Simulation summary

formula; symmetry; system; functional; result
wurtzite GaN; P6_3mc; complex of an iron-on-gallium substitution and a boron-on-gallium substitution, charge -1, spin 2, about C1 symmetry, nucleus: Ga with 4 N at 1.90 to 2.01 Å, 3.09 Å from the atom with the most spin; HSE06; "⁶⁹Ga quadrupolar coupling constant CQ -17.3 MHz; η 0.29; local spin population from Voronoi analysis 0.007 electrons; site-projected net spin of s character (PAW sphere) 0.001 electrons; p-orbital spin population in the atom's PAW sphere 0.002 electrons; d-projected spin magnetization within the atom's PAW sphere 0.003 electrons"
β-Ga2O3; C2/m; Tc on Ga's site, charge +1, spin 3/2, on the Ga site with 6 O at a mean 2.00 Å, about Cs symmetry, nucleus: Ga with 4 O at 1.82 to 1.86 Å, 3.38 Å from the atom with the most spin, mean of 2 alike, the lower in isotropic coupling's size of 2 such; DD-PBE0 on HSE06 geometries; "⁶⁹Ga quadrupolar coupling constant CQ -20.6 MHz; local spin population from Voronoi analysis 0.004 electrons"